Calculated properties

r2SCAN meta-GGA run on Y3Zr2N4 (C2/m) finished: phonon-limited resistivity at 300 K along the most conductive direction (r2SCAN, with any spin-orbit correction) = 43.32 μΩ-cm
r2SCAN meta-GGA run on monoclinic Ba5YO6 (C2/m) finished: phonon-limited resistivity at 300 K along the most conductive direction (r2SCAN, with any spin-orbit correction) = 39.55 μΩ-cm
r2SCAN meta-GGA run on Heusler ScCu2In (Fm-3m) finished: phonon-limited resistivity at 300 K along the most conductive direction (r2SCAN, with any spin-orbit correction) = 14.18 μΩ-cm
r2SCAN meta-GGA run on SmCu4Ag (F-43m) finished: phonon-limited resistivity at 300 K along the most conductive direction (r2SCAN, with any spin-orbit correction) = 29.19 μΩ-cm
r2SCAN meta-GGA run on AlB2-type ZrB2 finished: phonon-limited resistivity at 300 K along the most conductive direction (r2SCAN, with any spin-orbit correction) = 4.84 μΩ-cm
r2SCAN meta-GGA run on La2Ni2Si (Immm) finished: phonon-limited resistivity at 300 K along the most conductive direction (r2SCAN, with any spin-orbit correction) = 73.80 μΩ-cm
r2SCAN meta-GGA run on CaZrAs2 (R-3m) finished: phonon-limited resistivity at 300 K along the most conductive direction (r2SCAN, with any spin-orbit correction) = 44.80 μΩ-cm
r2SCAN meta-GGA run on B2 PdAl (Pm-3m) finished: phonon-limited resistivity at 300 K along the most conductive direction (r2SCAN, with any spin-orbit correction) = 7.45 μΩ-cm